Compound	Space group	Case	Method	Remark	Result
Cr3Si-type AlMo$_3$	-	-	DFT-PBEsol	without LO-TO splitting	highest Γ-point phonon frequency 353 cm⁻¹
SnZnAg$_2$S$_3$Se	Cm, No. 8	-	DFT-r2SCAN	-	hole eff. mass (directional harmonic avg.) 0.286 m_0
Rh$_2$LaSi$_2$N	I4/mmm, No. 139	(100) plane strained biaxially by +4.5%	HISS	-	lowest zone-center optical phonon frequency (negative if imaginary) 93.92 cm⁻¹
VRbBr$_6$	C2/m, No. 12	using the CsVBr$_6$ cell parameters	N12	-	theoretical bandgap energy 0.37 eV
SnGaCa$_2$	Amm2, No. 38	-	SevenNet-l3i5 (machine-learned potential)	-	formation enthalpy -0.59 eV/atom
ScAuCo4	F-43m	-	DFT-HSE06	-	density of states N(E) averaged over approximately E$_F$ ± 0.2 eV 0.369 states/eV per atom; spin polarization near E$_F$ -41.54 %; maximum local spin moment 1.955 μ_B
RuPb2	I4/mcm	at 6 GPa	rev-vdW-DF2	-	atomic volume 20.8 Å^3/atom
Ru3P2	P-3m1	-	DFT-r2SCAN	without LO-TO splitting	highest Γ-point phonon frequency 415 cm⁻¹
Ga$_2$CuZr	P4/nmm, No. 129	-	DFT-PBEsol	-	atomic volume 16.2 Å^3/atom
BaZnGaSi2	I-4m2	-	r2SCAN+SOC	-	theoretical bandgap energy 0.00 eV
Mo$_2$HfTaP$_4$	Amm2, No. 38	-	BEEF-vdW	-	formation enthalpy -0.80 eV/atom
ErCu4Zn	F-43m	on the lattice of ScCu4Zn	DFT-PBEsol	-	theoretical bandgap energy 0.00 eV
Zn$_2$Au$_8$ScHf	P$\bar{1}$, No. 2	at p = 4.5 GPa	DFT (LDA)	-	atomic volume 16.1 Å^3/atom
BiAuS$_2$	R$\bar{3}$m, No. 166	(0001) in-plane biaxial strain of +1.5%, no out-of-plane cell relaxation	GW (G0W0 from HSE06)	-	theoretical minimum direct band gap 2.233 eV
ZrNbAlC	P-3m1	-	TPSS	-	atomic volume 15.9 Å^3/atom
Cu$_3$P$_2$	P$\bar{4}$m2, No. 115	-	DFT-r2SCAN	-	ρλ along the c-axis 15.03 10⁻¹⁶ Ω m²